First-principles data

crystal; space group; case; functional; remark; surface formation energy [J/m2]; lab value
L11 NiCu; -; (11-20) surface, 6.2 Å slab; GGA-PBEsol; -; 2.4; -
cubic ordered Mg0.5Cd0.5Ag; Fm-3m, cubic; (110) surface, 4.7 Å slab; MACE-MPA-0 (machine-learned potential); -; 0.7; -
alpha-Co; -; (0001) surface, 14.1 Å slab; SevenNet-0 (machine-learned potential); -; 1.8; Co (β (HCP), P63/mmc): mean surface energy = 2.1 J/m²
monoclinic InAlGa2S6; Cm, monoclinic; (010) surface, 7.4 Å slab; GGA-PBEsol; -; 0.5; -
alpha-quartz SiO2; -; (0001) surface, 7.4 Å slab; rigid-ion Morse (force field); -; 2.6; SiO2 (quartz, P3121): mean surface energy = 0.78 J/m² (powder)
β-LiAsSe2; -; (010) surface, 8.1 Å slab; PET-OMAD-S (machine-learned potential); -; 0.2; -
rutile TiO2; P42/mnm, tetragonal; (001) surface, 5.9 Å slab; PET-OMat-S (machine-learned potential); -; 0.9; TiO2 (rutile, P42/mnm): mean surface energy = 2.2 J/m² (anhydrous surface)
L12 NaPb3; -; (111) surface, 14.0 Å slab; r2SCAN meta-GGA; -; 0.3; -
L12 ScAl3; Pm-3m; (111) surface, 14.1 Å film; PET-OMat-S (machine-learned potential); -; 1.1; -
β-Si3N4; -; (0001) surface, 5.8 Å slab; PBE+D3(BJ); doubtful: it includes the strain energy of another functional's geometry; 3.0; Si3N4 (phase not stated): mean surface energy = 1.8 J/m² (clean powder surface)
KYS2; R-3m; (11-20) surface, 8.1 Å film; PET-MAD-S 1.6 (machine-learned potential); -; 0.8; -
orthorhombic FeTeS; Pmn21, orthorhombic; (100) surface, 9.0 Å slab; SevenNet-l3i5 (machine-learned potential); -; 0.6; -
collapsed tetragonal CaFe2As2; -; (100) surface, 5.9 Å slab; GGA-PBEsol; doubtful; 1.7; -
ZrSi2; Cmcm; (001) surface, 7.3 Å film; PET-OMat-S (machine-learned potential); -; 1.5; -
hexagonal Ru3Ga; P63/mmc, hexagonal; (0001) surface, 4.3 Å slab; GGA-PBE; doubtful: it includes the strain energy of another functional's geometry; 1.5; -
monoclinic ZrVSe4; Pc, monoclinic; (010) surface, 12.6 Å slab; MACE-MPA-0 (machine-learned potential); -; 0.6; -
orthorhombic MnP; Pnma, orthorhombic; (100) surface, 5.2 Å slab; r2SCAN meta-GGA; doubtful: it includes the strain energy of another functional's geometry; 2.7; -
monoclinic Na2Bi2S3Te; Cm, monoclinic; (010) surface, 4.2 Å slab; DFT-LDA; doubtful: it includes the strain energy of another functional's geometry; 0.4; -
B1 HfC; -; (001) surface, 7.0 Å slab; WC; doubtful: it includes the strain energy of another functional's geometry; 2.0; HfC (phase not stated): mean surface energy = 2.13 J/m² (1723 K, multiphase equilibrium)
monoclinic ordered Mg0.6Zn0.4O; C2/m, monoclinic; (100) surface, 4.3 Å slab; GGA-PBEsol; -; 2.6; -
NiB; Cmcm; (001) surface, 8.9 Å film; GGA-PBE; doubtful: it includes the strain energy of another functional's geometry; 2.5; -
hexagonal YGa3; P63/mmc, hexagonal; (0001) surface, 4.5 Å slab; GGA-PBEsol; -; 1.0; -
orthorhombic CaBi2; Cmcm, orthorhombic; (001) surface, 9.1 Å slab; GGA-PBEsol; -; 0.6; -
trigonal NbTiN2; P-3m1, trigonal; (10-10) surface, 10.1 Å slab; AM05; doubtful: it includes the strain energy of another functional's geometry; 2.1; -